First-principles data

Task: estimate the PBEsol result for tetragonal Zn₂GaZr in I4/mmm, #139.
Answer: wavenumber of the lowest-lying optical phonon at the Brillouin zone centre (negative if imaginary) 54.20 cm⁻¹

Task: estimate the PET-MAD-S 1.6 (machine-learned potential) result for hexagonal InGeSb in P6₃mc, #186 (on the lattice of InSnSb).
Answer: wavenumber of the lowest-lying optical phonon at the Brillouin zone centre (negative if imaginary) 30.97 cm⁻¹

Task: estimate the PET-MAD-S 1.6 (machine-learned potential) result for hexagonal HfTi₆SiC₄ in P6̄m2, #187.
Answer: wavenumber of the lowest-lying optical phonon at the Brillouin zone centre (negative if imaginary) 54.35 cm⁻¹

Q: What does HSE06 give for tetragonal ZnCuY₂As₂O₂ in P4̄m2, #115 (+2.4% biaxial strain in the (110) plane)?
A: The wavenumber of the lowest-lying optical phonon at the Brillouin zone centre (negative if imaginary) is 39.82 cm⁻¹.

Task: estimate the r²SCAN result for WPd4 in I4/m.
Answer: wavenumber of the lowest-lying optical phonon at the Brillouin zone centre (negative if imaginary) 121.1 cm⁻¹

Task: estimate the MACE-MPA-0 (machine-learned potential) result for CsNbO3 in R3m (on the lattice of TlNbO3).
Answer: wavenumber of the lowest-lying optical phonon at the Brillouin zone centre (negative if imaginary) 161.8 cm⁻¹

Task: estimate the r²SCAN result for zinc blende CdSe in F4̄3m, #216 (-3% uniaxial strain along [110]).
Answer: wavenumber of the lowest-lying optical phonon at the Brillouin zone centre (negative if imaginary) 162.9 cm⁻¹

Q: What does PBEsol give for MoCu in Pmma?
A: The wavenumber of the lowest-lying optical phonon at the Brillouin zone centre (negative if imaginary) is -79.40 cm⁻¹.

Task: estimate the r²SCAN result for rhombohedral Al₂S₃ in R3̄, #148.
Answer: wavenumber of the lowest-lying optical phonon at the Brillouin zone centre (negative if imaginary) 171.8 cm⁻¹ and lattice thermal conductivity κ_L along c at 300 K 5.424 W/mK

Task: estimate the PBEsol result for rhombohedral Al₄GaN₅ in R3m, #160 (at 8 GPa).
Answer: wavenumber of the lowest-lying optical phonon at the Brillouin zone centre (negative if imaginary) 108.2 cm⁻¹, average κ_L at 300 K 150.3 W/mK, lattice thermal conductivity perpendicular to the c axis at 300 K 192.4 W/mK and Tr(κ_L)/3 at 300 K with zero isotopic mass variance 156.0 W/mK

Q: What does PBEsol give for Lu2In2GaN5 in R-3m?
A: The wavenumber of the lowest-lying optical phonon at the Brillouin zone centre (negative if imaginary) is 53.48 cm⁻¹.

Task: estimate the SevenNet-0 (machine-learned potential) result for rhombohedral RhNaF₆ in R3̄, #148 (-0.8% biaxial strain in the (0001) plane) (remark: doubtful: it relaxed to a cell whose proportions differ from the given one's by over 8%).
Answer: wavenumber of the lowest-lying optical phonon at the Brillouin zone centre (negative if imaginary) 40.52 cm⁻¹

Q: What does HISS give for rhombohedral AlIn₃PAs₃ in R3m, #160?
A: The wavenumber of the lowest-lying optical phonon at the Brillouin zone centre (negative if imaginary) is 42.57 cm⁻¹.

Q: What does rev-vdW-DF2 give for IrTeI in P3m1?
A: The wavenumber of the lowest-lying optical phonon at the Brillouin zone centre (negative if imaginary) is 114.2 cm⁻¹, the average κ_L at 300 K is 13.18 W/mK, the lattice thermal conductivity perpendicular to the c axis at 300 K is 18.89 W/mK, the lattice thermal conductivity κ_L along c at 300 K is 1.757 W/mK and the Tr(κ_L)/3 at 300 K with zero isotopic mass variance is 13.33 W/mK.

Task: estimate the PBEsol result for Cu3AgIn in Cm.
Answer: wavenumber of the lowest-lying optical phonon at the Brillouin zone centre (negative if imaginary) 92.92 cm⁻¹

Q: What does MACE-MPA-0 (machine-learned potential) give for tetragonal InZn₃ in I4/mmm, #139 (on the lattice of Pd3In)?
A: The wavenumber of the lowest-lying optical phonon at the Brillouin zone centre (negative if imaginary) is 40.87 cm⁻¹.

Q: What does r²SCAN give for trigonal Al₄In₂P₃Sb₃ in P3m1, #156?
A: The wavenumber of the lowest-lying optical phonon at the Brillouin zone centre (negative if imaginary) is 34.79 cm⁻¹.

Q: What does PBEsol give for Cu2Si in Cmcm?
A: The wavenumber of the lowest-lying optical phonon at the Brillouin zone centre (negative if imaginary) is 47.45 cm⁻¹, the EPC constant λ is 0.249 and the electron mean free path (EMFP) at 300 K is 17.76 nm.

Task: estimate the MACE-MPA-0 (machine-learned potential) result for tetragonal Cu₄Au₅ in I4/mmm, #139.
Answer: wavenumber of the lowest-lying optical phonon at the Brillouin zone centre (negative if imaginary) 46.61 cm⁻¹

Q: What does r²SCAN give for tetragonal Al₃Sc₅N₈ in P4mm, #99?
A: The wavenumber of the lowest-lying optical phonon at the Brillouin zone centre (negative if imaginary) is 36.18 cm⁻¹.

Q: What does PBEsol give for tetragonal HgMgTe₂ in P4̄m2, #115 (+0.5% biaxial strain in the (001) plane)?
A: The wavenumber of the lowest-lying optical phonon at the Brillouin zone centre (negative if imaginary) is 29.74 cm⁻¹.

Task: estimate the LDA result for Hf2MoPd in Fm-3m.
Answer: wavenumber of the lowest-lying optical phonon at the Brillouin zone centre (negative if imaginary) 151.5 cm⁻¹

Q: What does PBEsol give for Sr3Lu2O5Te in P4/mmm?
A: The wavenumber of the lowest-lying optical phonon at the Brillouin zone centre (negative if imaginary) is -93.18 cm⁻¹, the absorption edge at α = 10 μm⁻¹ is 3.431 eV, the 589 nm reflectivity is 18.32 %, the RI at 589 nm is 2.497, the extinction coefficient at 589 nm is 0.000 and the RI at 193 nm is 1.774.

Task: estimate the Hartree-Fock result for tetragonal AlGaSrTe₄ in P4/nbm, #125.
Answer: wavenumber of the lowest-lying optical phonon at the Brillouin zone centre (negative if imaginary) 38.13 cm⁻¹